RbMnScTe3 [Cmcm]
functional: r2SCAN+rVV10
density of states effective mass for electrons: 3.2 m_0
effective density of states in the conduction band at 300 K: 1.4e+20 per cm³
E(next same-spin CB) − E(lowest CB): 0.01 eV
hole mass: 0.69 m_0
hole density-of-states effective mass: 0.99 m_0
valence-band effective DOS at 300 K: 2.5e+19 per cm³

CsZn₂PuBr₈ [R-3, #148]
functional: r2SCAN+U
spin splitting between the valence band edges: 0.03 eV
CBM offset between the two spin channels: 1.68 eV

MgFeAlO₄ [P4₁22, #91]
functional: r2SCAN+U
B/G ratio: 2.07
longitudinal sound velocity vL: 8.75 km s⁻¹
shear sound velocity: 4.74 km s⁻¹
average elastic wave velocity vm: 5.29 km s⁻¹
Debye temperature: 728 K
minimum phonon thermal conductivity: 2.2 W/(m K)
observed: MgFeAlO4 (spinel, Fd-3m): Debye temperature = 500 K

InAlIrO₆ [P-31c, #163]
functional: r2SCAN meta-GGA
mean atoms-in-molecules (AIM) basin volume for In: 11.7 Å³
mean atoms-in-molecules (AIM) basin volume for Al: 3.1 Å³
mean atoms-in-molecules (AIM) basin volume for Ir: 10.6 Å³
mean atoms-in-molecules (AIM) basin volume for O: 12.2 Å³

Ag₄AuF₅ [Immm, #71]
functional: HSE06 hybrid DFT
calculated minimum direct energy gap: 0.92 eV

LaY14In [Amm2]
functional: r2SCAN meta-GGA
(ρλ)_max (worst transport axis): 66.9 ×10⁻¹⁶ Ω m²
transport spin polarization: 1 %

La₂ScAg [Imm2, #44]
functional: r2SCAN meta-GGA
(ρλ)_max (worst transport axis): 21.9 ×10⁻¹⁶ Ω m²

Na3AlCr2S6 [C2/m]
functional: r2SCAN meta-GGA
electron effective mass m*: 1.50 m_0

Ti₃GeC [Cmcm, #63]
functional: r2SCAN meta-GGA
ΔHf: -0.9 eV atom⁻¹

C₆H₃N₅ [P2₁/c, #14]
functional: HSE06 hybrid DFT
calculated E_gap: 3.8 eV

TlCrF₄ [C2/c, #15]
functional: r2SCAN+U
elastic stiffness C46: -12.3 GPa

Ti₂FePdSb₂ [I-42d, #122]
functional: HSE06 hybrid DFT
remark: HSE06's gap comes out well under the semilocal one, so its electrons may have settled in another state
calculated E_gap: 0.0 eV